DFT results

* Al(CH3CH(CH2)CH3)Cl2 adsorbate on NiAl(100) with Al termination: detailed balance with unit sticking on r²SCAN+rVV10//rev-vdW-DF2 (remark: the same calculation in rev-vdW-DF2 missed its lab check on binding energies) log₁₀ of the desorption rate coefficient in s⁻¹ at 200 °C -11.9, log₁₀ of the desorption rate coefficient in s⁻¹ at 300 °C -6.7, log₁₀ of the desorption rate coefficient in s⁻¹ at 400 °C -3.1
* 1,3-cyclohexadiene/Rh(100) adsorption system, chd: 1,3-cyclohexadiene: detailed balance with unit sticking on r²SCAN+rVV10//rev-vdW-DF2 (remark: the same calculation in rev-vdW-DF2 missed its lab check on binding energies) log₁₀ of the desorption rate coefficient in s⁻¹ at 200 °C -15.1, log₁₀ of the desorption rate coefficient in s⁻¹ at 300 °C -9.3, log₁₀ of the desorption rate coefficient in s⁻¹ at 400 °C -5.3
* CH3CH(CH3)NCCH2 adsorbed on Ni/Si-terminated NiSi(010) (axes b < a < c): detailed balance with unit sticking on r²SCAN+rVV10//rev-vdW-DF2 (remark: the same calculation in rev-vdW-DF2 missed its lab check on binding energies) log₁₀ of the desorption rate coefficient in s⁻¹ at 200 °C -15.3, log₁₀ of the desorption rate coefficient in s⁻¹ at 300 °C -9.3, log₁₀ of the desorption rate coefficient in s⁻¹ at 400 °C -5.1
* Al(CH3)2(N(CH3)2) adsorbed on Al-terminated D0₂₃-ZrAl3(110): detailed balance with unit sticking on optB88-vdW//rev-vdW-DF2 (remark: the same calculation in rev-vdW-DF2 missed its lab check on binding energies; some starts fell apart, so it may be short-lived) log₁₀ of the desorption rate coefficient in s⁻¹ at 200 °C -0.7, log₁₀ of the desorption rate coefficient in s⁻¹ at 300 °C 2.8, log₁₀ of the desorption rate coefficient in s⁻¹ at 400 °C 5.3
* Ni(tmeda)Cl2 adsorbed on Al-terminated Ni2Al3(10-11), tmeda: tetramethylethylenediamine: detailed balance with unit sticking on optB88-vdW//rev-vdW-DF2 (remark: the same calculation in rev-vdW-DF2 missed its lab check on binding energies) log₁₀ of the desorption rate coefficient in s⁻¹ at 200 °C -35.5, log₁₀ of the desorption rate coefficient in s⁻¹ at 300 °C -26.3, log₁₀ of the desorption rate coefficient in s⁻¹ at 400 °C -19.9
* Al(N(CH3)2)3 adsorbed on Al/Cu-terminated θ-CuAl2(101): detailed balance with unit sticking on RPBE//rev-vdW-DF2 (remark: the same calculation in rev-vdW-DF2 missed its lab check on binding energies) log₁₀ of the desorption rate coefficient in s⁻¹ at 200 °C 12.1, log₁₀ of the desorption rate coefficient in s⁻¹ at 300 °C 13.2, log₁₀ of the desorption rate coefficient in s⁻¹ at 400 °C 14.0
* CHCCHCHCHO adsorbed on the Pt (111) facet: detailed balance with unit sticking on RPBE//rev-vdW-DF2 (remark: the same calculation in rev-vdW-DF2 missed its lab check on binding energies) log₁₀ of the desorption rate coefficient in s⁻¹ at 200 °C 5.4, log₁₀ of the desorption rate coefficient in s⁻¹ at 300 °C 8.0, log₁₀ of the desorption rate coefficient in s⁻¹ at 400 °C 9.8
* SiCl2I2(ads) on HfSi(210) (Si-term., b < c < a): detailed balance with unit sticking on r²SCAN+rVV10//rev-vdW-DF2 (remark: the same calculation in rev-vdW-DF2 missed its lab check on binding energies; a pose with a barely broken bond is lower; some starts fell apart, so it may be short-lived) log₁₀ of the desorption rate coefficient in s⁻¹ at 200 °C -5.8, log₁₀ of the desorption rate coefficient in s⁻¹ at 300 °C -1.9, log₁₀ of the desorption rate coefficient in s⁻¹ at 400 °C 0.8
* SiFI3 adsorbed on Si/Ti-terminated C54-TiSi2(131) (axes a < b < c): detailed balance with unit sticking on r²SCAN+rVV10//rev-vdW-DF2 (remark: the same calculation in rev-vdW-DF2 missed its lab check on binding energies; an adsorbate has partly split; close to its periodic image, so may depend on the cell's size; some starts fell apart, so it may be short-lived) log₁₀ of the desorption rate coefficient in s⁻¹ at 200 °C -10.1, log₁₀ of the desorption rate coefficient in s⁻¹ at 300 °C -5.5, log₁₀ of the desorption rate coefficient in s⁻¹ at 400 °C -2.3
* MoOBr(ads) on Mo5Si3(110) with Si termination: detailed balance with unit sticking on RPBE//rev-vdW-DF2 (remark: the same calculation in rev-vdW-DF2 missed its lab check on binding energies) log₁₀ of the desorption rate coefficient in s⁻¹ at 200 °C -18.9, log₁₀ of the desorption rate coefficient in s⁻¹ at 300 °C -12.3, log₁₀ of the desorption rate coefficient in s⁻¹ at 400 °C -7.7
* AlCl2I adsorbed on the Al/Cu-terminated (001) surface of η2-CuAl, indexed with b < c < a: detailed balance with unit sticking on r²SCAN+rVV10//rev-vdW-DF2 (remark: the same calculation in rev-vdW-DF2 missed its lab check on binding energies) log₁₀ of the desorption rate coefficient in s⁻¹ at 200 °C -7.5, log₁₀ of the desorption rate coefficient in s⁻¹ at 300 °C -3.2, log₁₀ of the desorption rate coefficient in s⁻¹ at 400 °C -0.2
* Al(Me-amd)Cl2/RuAl(100) (Al-terminated), Me-amd: N,N'-dimethylacetamidinate: detailed balance with unit sticking on optB88-vdW//rev-vdW-DF2 (remark: the same calculation in rev-vdW-DF2 missed its lab check on binding energies) log₁₀ of the desorption rate coefficient in s⁻¹ at 300 °C -0.9, log₁₀ of the desorption rate coefficient in s⁻¹ at 400 °C 2.1